First-principles data

Formula & Functional & Remark & Result \\
\hline
Y₃Si₅/InGaAs₂(110) interface & r2SCAN & - & specific interfacial energy -0.0504 J/m^2 \\
P4₂/nmc ZrO₂(101)/P6₃/mmc WS₂(0001) & r²SCAN+rVV10 with HSE06 band edges & - & valence band offset E_v(ZrO₂) − E_v(WS₂) -2.73 eV; conduction band offset E_c(ZrO₂) − E_c(WS₂) 1.45 eV \\
Fm3̄m MgO(100) with a Fm3̄m Au(111) overlayer, lattice match 2 & r²SCAN+rVV10 with HSE06 band edges & this method failed a lab check: a barrier's change between two metals on one substrate & φ_Bn 4.44 eV; φ_Bp 2.25 eV \\
F4̄3m GaP(100)/C222₁ Y₃TaO₇(010), lattice match 2 & r²SCAN+rVV10 with HSE06 band edges & - & valence band offset E_v(GaP) − E_v(Y₃TaO₇) 2.31 eV; conduction band offset E_c(GaP) − E_c(Y₃TaO₇) -0.545 eV \\
film of Au on a-HfSiO₄ & r2SCAN & a learned potential made the glass; this method failed a lab check: effective work function on HfO₂ & effective work function of the metal on the dielectric 5.00 eV \\
P3̄m1 MgI₂(0001)/P2₁/m TiS₃(001) & r²SCAN+rVV10 with HSE06 band edges & - & valence band offset E_v(MgI₂) − E_v(TiS₃) -0.855 eV; conduction band offset E_c(MgI₂) − E_c(TiS₃) 2.20 eV \\
C2/m SrBi₂O₄(100) with a P6₃/mmc BN(0001) overlayer & r²SCAN+rVV10 & - & interface separation energy 0.298 J/m^2; shortest distance across the interface 3.34 Å; interface dipole barrier -0.0351 eV \\
I41/a BaWO4(001) on Fm-3m NaCl(100) & r²SCAN+rVV10 & - & interface separation energy 0.607 J/m^2; shortest distance across the interface 2.30 Å; interface dipole barrier 0.245 eV \\
Pmc2₁ ScAlN₂(010) [wurtzite (10-10)] with an I4₁/a CaWO₄(101) overlayer & r²SCAN+rVV10 & - & interface separation energy 1.40 J/m^2; shortest distance across the interface 2.16 Å; interface dipole barrier -0.856 eV \\
Ir(001) coating on LiTaO₃(112̄0) & r²SCAN+rVV10 & - & interface distance d_int 1.53 Å \\
film of In on a-Al₂O₃ & r2SCAN & a learned potential made the glass & metal work function after separation from the dielectric 3.88 eV; unrelaxed work of adhesion 0.400 J/m^2 \\
Pm-3m TlBr(110) on Fm-3m RbBr(110) & r²SCAN+rVV10 with HSE06 band edges & - & valence band offset E_v(TlBr) − E_v(RbBr) 1.19 eV; conduction band offset E_c(TlBr) − E_c(RbBr) -2.32 eV \\